First-principles data

With LAK, we obtain for BiSb3Se3Te3 [Cm] (remark: doubtful: it includes the strain energy of another functional's geometry) a ΔHf of -0.1 eV per atom.
Calculations on Al2CoRu [P4/mmm] with DFT (PBEsol) yield a ΔHf of -0.6 eV per atom.
With DFT (PBEsol), we obtain for AsGa3In2Sb4 [Cm] a ΔHf of -0.1 eV per atom.
With DFT (PBEsol), we obtain for TiCo6Si5Ge [P-6m2] a ΔHf of -0.6 eV per atom.
Calculations on Al2Ni [P-3m1] with MACE-MPA-0 (machine-learned potential) yield a ΔHf of -0.3 eV per atom.
With AM05, we obtain for Sb3In2 [P-3m1] (remark: doubtful: it includes the strain energy of another functional's geometry) a ΔHf of 0.1 eV per atom.
With r2SCAN meta-GGA, we obtain for Al2Ga2InN6Y [Cm] (remark: doubtful: it includes the strain energy of another functional's geometry) a ΔHf of -0.9 eV per atom.
Calculations on MgO6PbTi2 [I4mm] with DFT-LDA yield a ΔHf of -2.9 eV per atom.
With PET-MAD-S 1.6+D3(BJ) (machine-learned potential), we obtain for AsBrW [P6_3mc] a ΔHf of -0.2 eV per atom.
Calculations on GeSn [R-3m] with PBE+D3(BJ) (remark: doubtful: it includes the strain energy of another functional's geometry) yield a ΔHf of 0.0 eV per atom.
Calculations on Ca3SSe2 [P-6m2] with PET-OMat-S (machine-learned potential) yield a ΔHf of -2.0 eV per atom.
Calculations on BCMg [P-6m2] with DFT (PBE) (remark: doubtful: it includes the strain energy of another functional's geometry) yield a ΔHf of 0.0 eV per atom.